According to DFT (PBE), W2MoGe3Si3 in Cm has a shortest distance from Si to its first shell of neighbours of 2.575 Å and a longest distance from Si to its first shell of neighbours of 2.753 Å.

According to PBE+U, VBaP2O8 in C2/c, #15 has a net moment of 0.08 μB/atom.

Measurements on unstrained Ga4SnSe7 (monoclinic, Pc) find a band gap of 2.55 eV (single crystal). According to DFT (PBEsol), Ga4SnSe7 in Pc, #7 (uniaxially strained by +1% along [001], zero transverse strain) has a theoretical smallest direct gap of 1.706 eV.

At the DFT (r2SCAN) level, PbPd2Sc2 in P4/mbm, #127 shows a density of states within about 0.2 eV of the Fermi level of 0.530 states/eV per atom.

At the WC level, iron monosilicide (FeSi) in Pm-3m, #221 (remark: doubtful) shows a density of states within about 0.2 eV of the Fermi level of 0.211 states/eV per atom and a mean Fermi velocity of 2.309 10⁵ m/s.

According to r2SCAN+rVV10, ordered AlP0.5As0.5 in P-4m2, #115 has a theoretical band gap of 1.73 eV.

At the DFT (PBEsol) level, Rb2Ni3S4 in Fmmm (-2.25% uniaxial strain along [010]) shows a lowest optical phonon at the zone centre (negative if imaginary) of 69.79 cm⁻¹.

According to DFT (PBE), ordered AlAs0.75Sb0.25 in Cm, #8 has a lattice constant a of 13.73 Å, a lattice constant b of 4.144 Å, a lattice constant c of 7.173 Å, a density of 3.756 g/cm³, a mean distance to the nearest neighbour of 2.504 Å and a β of the conventional cell of 100.1 °.

According to MS2, zinc silicon nitride (ZnSiN2) in R3m, #160 has a volume of 10.4 Å³/atom.

At the hybrid DFT (HSE06) level, a sheet of HgI2 shows an electron affinity of 3.93 eV.

According to DFT-LDA, TiZrHf2O8 in P2, #3 (+1.6% uniaxial deformation along [001]) has a mean electron mass of 0.92 m_e.

According to SevenNet-0 (machine-learned potential), NaInO2 in R-3m has a lowest optical phonon at the zone centre (negative if imaginary) of -103.9 cm⁻¹.

At the DFT-LDA level, elemental selenium (Se) in C2/m, #12 (at 3 GPa) shows a mean Fermi velocity of 6.638 10⁵ m/s.

According to DFT (PBE), Al2CuTi3 in P2/m, #10 ((001) plane strained biaxially by +1%) has a lattice constant a of 4.875 Å, a lattice constant b of 2.889 Å, a lattice constant c of 6.740 Å, a density of 4.569 g/cm³, a mean distance to the nearest neighbour of 2.696 Å and a shortest distance from Ti to its first shell of neighbours of 2.710 Å.

According to DFT (r2SCAN), AgErOS in I-4m2, #119 (remark: doubtful) has a density of states within about 0.2 eV of the Fermi level of 1.200 states/eV per atom.

According to DFT (PBE), TiW2ZrSi4 in Pm, #6 ((001) plane strained biaxially by +1.5%) has a longest distance from W to its first shell of neighbours of 2.701 Å and a strain normal to the (001) plane of -1.457 %.